Simulation summary

ZrO<sub>2</sub> (polar orthorhombic, No. 29) doped with Ba and W on 6.25% and 6.25% of the cation sites respectively, stress-free, one quasi-random Zr28Ba2W2O64 cell, single domain, axis 1 the long one and 3 along the polarization as counted from fluorite by PBEsol (remark: not checked against measurements; functionals disagree widely) -> piezoelectric coefficient e<sub>33</sub> -2.64 C/m²
bare Co(0001), reaction C4H9S* → C4H9* + S* at a full inhibitor layer of butanethiol (bound by BuSH → C4H9S* + ½ H2; 6.1 per nm²), 1.47 nm² cell by rev-vdW-DF2//r2SCAN+rVV10 (remark: r2SCAN+rVV10 missed its lab check on layers' densities and losses; other bonds change too) -> kinetic barrier 0.92 eV
SnBr⁺ + F + 2e⁻ channel in electron ionization of gaseous SnFBr by ωB97M-V//ωB97X-D3(BJ) (remark: not checked against measurements) -> thermodynamic threshold energy at 0 K 12.12 eV
the gas-phase dissociative electron attachment e⁻ + InMe(OAc) → In(OAc)⁻ + CH3 by CCSD(T)//ωB97X-D3(BJ) (remark: not checked against measurements) -> thermodynamic threshold energy at 0 K 0.49 eV
wurtzite aluminum nitride (P6<sub>3</sub>mc), Al on the N site (Al<sub>N</sub>), charge 0, spin 1, about C3v symmetry, nucleus: Al with 4 N at 1.87 to 1.90 Å, 4.88 Å from the atom with the most spin, mean of 6 alike by PBEsol on HSE06 geometries -> ²⁷Al quadrupolar coupling constant 2.63 MHz, N↑ − N↓ in the atom's Voronoi cell 0.008 electrons
Cd1 Pt1 (P4/mmm), r2SCAN structure by r2SCAN + SOC -> Sharvin conductance per unit area through the (001) plane 0.734 ×10¹⁵ S/m², Sharvin conductance per unit area through the (100) plane 0.632 ×10¹⁵ S/m², Sharvin conductance per unit area through the (110) plane 0.572 ×10¹⁵ S/m², Sharvin conductance per unit area through the (101) plane 0.644 ×10¹⁵ S/m², Sharvin conductance per unit area through the (111) plane 0.614 ×10¹⁵ S/m²
O in place of one Si atom in the top plane of the Si-terminated hexagonal MoSi2(10-11) surface, O relaxes off the site by r2SCAN+rVV10 on rescaled rev-vdW-DF2 geometries (remark: the same calculation in rev-vdW-DF2 missed its lab check on pure metals; metastable, as the impurity lies lower away from the site) -> O-for-Si substitutional energy with μ(O) = E(H<sub>2</sub>O, gas) − E(H<sub>2</sub>, gas) and μ(Si) = E(solid Si) per atom 0.31 eV, energy of the impurity at this site relative to the same kind of site 4.5 Å deep (negative means more stable here) -2.79 eV
Ge–Si oxidation by HO<sub>2</sub>⁻(aq) in SiGe modeled as the Ge(SiH<sub>3</sub>)<sub>3</sub>-SiH<sub>3</sub> cluster, 3 further explicit waters, etchant at 1 mol/L, multistep oxidation by ωB97M-V/C-PCM//B3LYP-D4 (remark: this method missed its lab check; no saddle was found, so a constrained structure stands in for it) -> G<sub>rel</sub>(TS2) at 25 °C (Ge–Si bond rupture, isolated reactants = 0) -9.1 kJ/mol
elementary step IrI* → Ir* + I* on the (110) surface of IrAl with mixed Al/Ir termination by harmonic transition-state theory on rev-vdW-DF2 (remark: this method missed its lab check on barriers) -> log10 of the rate constant of the forward reaction in s⁻¹ at 200 °C 8.9, log10 of the rate constant of the forward reaction in s⁻¹ at 300 °C 9.5, log10 of the rate constant of the forward reaction in s⁻¹ at 400 °C 10.0, 300 °C reverse rate constant per site at unit coverages, log10(k/s⁻¹) 10.8
a-Si<sub>3</sub>N<sub>4</sub> with 4.3 NH<sub>2</sub>/nm² and 4.3 NH/nm², reaction MoO2Br2 → MoO2Br2* (in which the surface's Si-N bond parts), 1.16 nm² cell, gas at 10 Pa by transition-state theory on r2SCAN+rVV10 (remark: this method missed its lab check on sticking probabilities; its edge-sharing tetrahedra may be unusually reactive; one patch of a glass that a learned potential made; the product can fall back, so it assumes a further step that takes 1 s; the slab has a lower form; with estimated vibrations) -> log10(net TOF / s⁻¹) at 150 °C, without competing reactions -0.3, log10(net TOF / s⁻¹) at 250 °C, without competing reactions 1.0, log10(net TOF / s⁻¹) at 350 °C, without competing reactions -1.1, log10(net TOF / s⁻¹) at 450 °C, without competing reactions -2.8
reaction Cu(cyclo[CCH2CH2CHCHCH2CH2CH])(hfac)* → Cu(hfac)* + cyclo[CCH2CH2CHCHCH2CH2CH]* on Al-terminated θ-CuAl2(001), hfac: hexafluoroacetylacetonate by RPBE//rev-vdW-DF2 (remark: the surface itself rearranges; the saddle has no imaginary mode on a rigid slab) -> forward barrier E<sub>a</sub>,fwd, referenced to the adsorbed reactant 1.11 eV
amorphous In-Ga-Zn oxide (In:Ga:Zn = 1:3:2), Ga atom (bonded to 4 O at 1.83 to 1.86 Å) (the higher in coupling of 2 such), defect-free, quenched sample 2 by LAK on r2SCAN geometries (remark: such values missed their lab check; a learned potential made the glass) -> C_Q (e²qQ/h) of ⁷¹Ga 19.6 MHz
gas-phase reaction Si(NMe2)3(OCH2CF3) → Si(NMe2)3 + OCH2CF3 by ωB97M-V//PBE0-D3(BJ) (remark: not checked against measurements) -> ΔH<sub>diss</sub>(298 K) of the bond 525.5 kJ/mol, Gibbs free energy of reaction at 298 K and 1 bar 460 kJ/mol, Gibbs free energy of reaction at 500 K and 1 bar 414 kJ/mol, Gibbs free energy of reaction at 700 K and 1 bar 368 kJ/mol
gas-phase dissociation AlMe2(SMe) → AlMe(SMe) + CH3 by ωB97M-V//ωB97X-D3(BJ) (remark: not checked against measurements) -> dissociation energy at 0 K 3.60 eV
clean NiSi(010) (Pnma setting, b the shortest axis), (dimethylamino)trimethylsilane adsorbed, 1.13 nm² cell by transition-state theory on optB88-vdW//r2SCAN+rVV10 (remark: not checked against measurements; the slab has a lower form) -> activation energy of non-dissociative desorption at 250 °C (Arrhenius) 1.24 eV, log10 of the molecular desorption rate constant in s⁻¹ at 150 °C 4.4, log10 of the molecular desorption rate constant in s⁻¹ at 250 °C 7.2, log10 of the molecular desorption rate constant in s⁻¹ at 350 °C 9.1, log10 of the molecular desorption rate constant in s⁻¹ at 450 °C 10.5
zinc-blende GeSi, silicon monovacancy (V_Si), ordered model, charge +2, no free-carrier scattering, 1e20 defects/cm³ by r2SCAN + T-matrix and Boltzmann transport (remark: this method missed its lab check on dopants that give free carriers; the change in the bonds probably reaches beyond the atoms calculated; the real, disordered material conducts heat much less well; a lower structure may have been missed; this charge state may not be the stable one; rough, as an atom is too loosely held to be harmonic; sensitive to a small gap between the defect's levels) -> k<sub>L</sub> (T = 200 K) 30.5 W/m-K, k<sub>L</sub> (T = 400 K) 20.0 W/m-K, k<sub>L</sub> (T = 600 K) 16.1 W/m-K
amorphous In-Ga-Zn oxide (In:Ga:Zn = 2:1:2), O atom (bonded to 4 In; to 3 In without the defect; 2.79 Å from the defect) at an O vacancy (charge 0; the missing O was bonded to 3 In and 1 Ga; nearest metals Ga at 1.8 Å, In at 2.0 Å, In at 2.4 Å, In at 2.5 Å and Ga at 3.5 Å) by r²SCAN (remark: not checked against measurements; a learned potential made the glass; with the core hole its sign may differ) -> initial-state contribution to the O 1s binding energy shift from the average over O atoms in the defect-free film -0.41 eV, initial-state oxygen 1s core-electron binding energy minus that of the same atom without the defect 0.34 eV
SnO<sub>2</sub> (rutile) (331)[1-10] STGB by r²SCAN (remark: not checked against measurements; a lower structure may exist) -> work of decohesion to relaxed, pristine free surfaces 1.89 J m-2
a-In–Ga–Zn–O with cation ratio In:Ga:Zn = 4:2:3, O atom (bonded to 1 In, 1 Ga and 2 Zn at 1.92 to 2.10 Å), defect-free, quenched sample 5 by r2SCAN with semicore states (remark: such values missed their lab check; a learned potential made the glass; the sign means little, as η is near 1) -> ¹⁷O C_Q 1.44 MHz
amorphous In-Zn oxide (In:Zn = 2:1), O atom (neighbours Zn at 1.99 Å (which has 4 O), In at 2.10 Å (5 O), In at 2.15 Å (5 O)), defect-free, quenched sample 1 by r2SCAN ΔSCF (remark: not checked against measurements; a learned potential made the glass) -> ΔE<sub>B</sub>(O 1s) with respect to the pristine-film O average -0.04 eV
TiN (Fm-3m), free-standing 0.49 nm diameter [110] nanowire, 6 atoms per repeat, as Ti3N3, 300 K, current along the wire by r²SCAN (remark: not checked against measurements; magnetic here, unlike the bulk, perhaps spuriously) -> conductance in the ballistic limit 1.16 G₀, area-normalized ballistic conductance 0.471 ×10¹⁵ S/m², ballistic conductance per area normalized to the bulk value 0.375, ratio of electrical conductivity to that of the bulk for a common constant relaxation time 0.238, majority-spin fraction of the ballistic conductance 56 %
the reactant complex of the gas-phase reaction Ru(C2H5)Cp(CO) + B(OH)(OSiH3)2 → RuH(OB(OSiH3)2)(C2H5)Cp(CO), singlet; second reactant: a molecular model of boron's hydroxyl; surface modeled: silica by ωB97M-V//ωB97X-D3(BJ) (remark: not checked against measurements) -> H − H(separated reactants) at 298 K -32.6 kJ/mol
MoP (P-6m2), Cu migration by the vacancy mechanism, on P's site, paired with a vacancy of P by RPBE on r2SCAN geometries (remark: not checked against measurements; activation energies built on it missed their lab check) -> barrier to migration parallel to the (001) plane 1.79 eV, upper bound on the barrier to 3D long-range migration, E<sub>m</sub> 4.01 eV, highest saddle-point energy for solute jumps, relative to the most stable solute–vacancy pair 1.11 eV
reaction MoH2(Cp)* → MoH(Cp)* + H* on Mo(111) by harmonic transition-state theory on optB88-vdW//rev-vdW-DF2 (remark: the same calculation in rev-vdW-DF2 missed its lab check on barriers) -> log10 of the rate constant of the forward reaction in s⁻¹ at 200 °C 12.0, log10 of the rate constant of the forward reaction in s⁻¹ at 300 °C 12.2, log10 of the rate constant of the forward reaction in s⁻¹ at 400 °C 12.4, 300 °C reverse rate constant per site at unit coverages, log10(k/s⁻¹) 10.6
wurtzite gallium(III) nitride (P6<sub>3</sub>mc), Pb incorporated on the Ga sublattice (Pb<sub>Ga</sub>), net spin 0 μB at charge +1 and 1 μB at charge 0 by HSE06 (remark: such energies were too low in their lab check) -> E<sub>opt</sub> (vertical), electron photoionization to the conduction band from charge 0 1.20 eV, vertical PL energy, valence band hole captured by the defect at q = 0 2.01 eV
F-decorated O vacancy near the interface of amorphous HfO<sub>2</sub> on amorphous InGaZnO<sub>4</sub>, 1.0 Å into the amorphous InGaZnO4 from interface 1 by TASK (remark: one site in one model; a metastable level in HSE06; the glass itself may hold the carrier; includes a wider rearrangement of the stack; the same calculation in HSE06 missed its lab check) -> E(0/-1) − E<sub>V</sub>, with E<sub>V</sub> of amorphous InGaZnO<sub>4</sub> 2.07 eV
zinc sulphide (ZnS) (P6<sub>3</sub>mc), embedded four-layer slab with cubic stacking on (0001), both faces together by PBEsol on r2SCAN geometries -> electron potential-energy step across the fault, towards the cation face -0.032 eV
ruthenium aluminide (RuAl) (Pm-3m), substrate-free layer, 1.12 nm thick, parallel to the (111) plane, 13 atomic layers, both faces Al-terminated by r²SCAN (remark: not checked against measurements) -> energy per atom relative to the bulk crystal at 0 K (excess atoms referenced to Al metal) 0.297 eV/atom, nominal-area surface energy γ (0 K, excess atoms at the chemical potential of bulk Al metal) 2.01 J m-2
hydrogenated amorphous silicon nitride (SiN:H) with 20% H (modelled as Si44N62H26), reaction Si-N + H2 → Si-H + H-N of one molecule with one Si-N bond, at one 1.8 Å bond picked as typical, with the attacked Si bonded to 4 N, and the leaving N to 3 Si at angles of 113° and 140° to the bond by transition-state theory on r2SCAN+rVV10 (remark: not checked against measurements; the glass is a bond-switching model; no tunnelling or back reaction) -> log₁₀(k<sub>0</sub>/s⁻¹) at 900 °C, with the zero-point term absorbed into the prefactor k<sub>0</sub> 11.6
gaseous Mg(allyl)2, name: bis(allyl)magnesium by PBE0-D3(BJ)//ωB97X-D3(BJ) (remark: not checked against measurements) -> first vertical ionization energy 7.41 eV, adiabatic ionization potential 7.13 eV, adiabatic EA (anion rearranges during geometry optimization) 0.38 eV, vertical detachment energy of the rearranged negative ion 1.18 eV
layered hexagonal Al<sub>0.75</sub>Sc<sub>0.25</sub>N doped with 16.7 cat% Y, held flat, clamped to the wurtzite phase's (0001) plane at -1% biaxial strain, one quasi-random Al28Sc12Y8N48 cell by r2SCAN+rVV10 -> average QTAIM atomic charge of Al 2.50 e, average QTAIM atomic charge of Y 1.94 e, average QTAIM atomic charge of Sc 1.85 e, average QTAIM atomic charge of N -2.24 e
an interstitial O2 molecule in amorphous In-Ga oxide (In:Ga = 1:1), Fermi level at the conduction band minimum, against O2 gas by HSE06 (relaxed in HSE06) (remark: a learned potential made the glass; not checked against measurements, and a related check on crystals missed; without dispersion) -> standard deviation of the defect formation energy over void-adjacent sites (q = 0) 0.41 eV, standard deviation of the defect formation energy over void-adjacent sites (q = -1) 0.27 eV, standard deviation of the defect formation energy over void-adjacent sites (q = -2) 0.54 eV